DFT results

| compound | space group | system | functional | remark | surface energy [J/m2] |
|---|---|---|---|---|---|
| cubic Si20Sr4Zn3 | Pm-3n, No. 223 | (111) facet | r2SCAN meta-GGA | - | 0.89 |
| orthorhombic Be6Ni5 | Immm, No. 71 | (001) facet, spin-restricted | r2SCAN meta-GGA | - | 2.38 |
| perovskite potassium trifluoromagnesate | - | (110) facet | r²SCAN+rVV10 | - | 1.00 |
| tetragonal AlCuMg2Te4 | I-4, No. 82 | (101) facet | r2SCAN meta-GGA | - | 0.50 |
| hexagonal C4HfWZr2 | P63mc, No. 186 | (10-12) facet | r2SCAN meta-GGA | - | 2.89 |
| triclinic BCo16P8Si7 | P1, No. 1 | (01-1) facet, spin-restricted | r2SCAN meta-GGA | - | 2.20 |
| tetragonal AcRh2Si2 | I4/mmm, No. 139 | (105) facet | r2SCAN meta-GGA | - | 1.30 |
| cubic FeGa4 | Im-3m, No. 229 | (321) facet | r2SCAN meta-GGA | - | 1.03 |
| rhombohedral NbSe2Tl2 | R3m, No. 160 | (0001) facet | r²SCAN+rVV10 | - | 0.29 |
| orthorhombic antimony sulfide bromide (SbSBr) | Pnma, No. 62 | (102) facet | r²SCAN+rVV10 | - | 0.26 |
| cubic CoO6Pb2Ta | Fm-3m, No. 225 | (111) facet, spin-restricted | r2SCAN meta-GGA | - | 1.22 |
| NbCo5 | P4/mmm | (112) surface | r2SCAN meta-GGA | - | 2.64 |
| rhombohedral BBiS3 | R-3, No. 148 | (2-1-13) facet | r²SCAN+rVV10 | perhaps lowered by a distortion | 0.22 |
| Heusler Fe2TiSn | Fm-3m | (210) surface | r²SCAN+rVV10 | - | 2.25 |
| tetragonal AgHgMgS4Tl | I-4, No. 82 | (100) facet | r2SCAN meta-GGA | - | 0.52 |
| trigonal lithium metagallate (LiGaO2) | P-3m1, No. 164 | (0001) facet | r²SCAN+rVV10 | - | 0.17 |
| rhombohedral BiLi4Nb3O12 | R3, No. 146 | (11-20) facet | r2SCAN meta-GGA | - | 1.08 |
| orthorhombic Mo3O12Sb2 | Pbcn, No. 60 | (111) facet | r2SCAN meta-GGA | - | 0.26 |
| InCl | I-42m | (101) surface | r²SCAN+rVV10 | - | 0.21 |
| orthorhombic BCuPd2 | Cmcm, No. 63 | (021) facet | r2SCAN meta-GGA | - | 1.49 |
| TiGe2Si9N16 | Pm | (100) surface | r2SCAN meta-GGA | - | 2.04 |
| rhombohedral Ba3O9W2 | R-3c, No. 167 | (01-12) facet | r2SCAN meta-GGA | - | 0.45 |
| orthorhombic Ba3Cu2F3LiSe3 | Pmmn, No. 59 | (201) facet | r2SCAN meta-GGA | - | 0.49 |
| orthorhombic B4Mn3Zn | Pmmm, No. 47 | (013) facet | r2SCAN meta-GGA | - | 1.79 |
| tetragonal beryllium silicon nitride (BeSiN2) | P-4m2, No. 115 | (100) facet | r2SCAN meta-GGA | - | 3.02 |
| tetragonal dizirconium silicide (Zr2Si) | I4/mcm, No. 140 | (321) facet | r2SCAN meta-GGA | - | 2.22 |
| orthorhombic Au2CuTaTe4 | Pma2, No. 28 | (010) facet | r²SCAN+rVV10 | - | 0.59 |
| cubic CaCs2F6Mg | Pm-3m, No. 221 | (310) facet | r²SCAN+rVV10 | - | 0.67 |
| Cu3SeCl2 | Imm2 | (031) surface | r2SCAN meta-GGA | - | 0.19 |
| rhombohedral Cu3S3SeTa | R3m, No. 160 | (11-20) facet | r2SCAN meta-GGA | - | 0.64 |
| Th2ZrO6 | C2/c | (11-2) surface | r2SCAN meta-GGA | - | 0.88 |
| tetragonal As4BGa3 | I-42m, No. 121 | (211) facet | r2SCAN meta-GGA | - | 0.95 |